{"compound": "4H-SiC with SiO2 films on its polar faces (model 2)", "system": "C dangling bond (backed by three Si, a C adatom over a second-layer C) with added H (charge +2; 0.5 Å into the amorphous SiO2 from the interface at the Si face (0001) of 4H-SiC; nearest its centre are C at 0.5 Å, H at 0.5 Å and C at 2.0 Å) in a stack", "method": "PBEsol on HSE06 geometries", "remark": "atoms' shifts narrowly missed their lab check; one small model of the interface; the defect has rebonded away from its first site", "initial-state C 1s binding energy shift due to the defect, for a single atom 0.5 Å from the defect centre [eV]": 2.03, "initial-state C 1s binding energy shift due to the defect, for a single atom 2.0 Å from the defect centre [eV]": 3.38, "defect-induced Si 2p BE shift without final-state effects (mean of 2 atoms 2.2 Å from the defect center) [eV]": 1.48, "initial-state Si 2p binding energy shift due to the defect, for a single atom 2.7 Å from the defect centre [eV]": 1.80, "defect-induced O 1s XPS binding energy shift in the initial-state approximation for the one atom of the lower-valued of 2 types located 3.3 Å from the center of the defect [eV]": 0.67, "initial-state contribution to the defect-induced O 1s binding-energy shift ΔEB, averaged over 2 atoms 3.3 Å from the defect center (algebraically higher of 2 distinct shifts at that distance) [eV]": 0.82}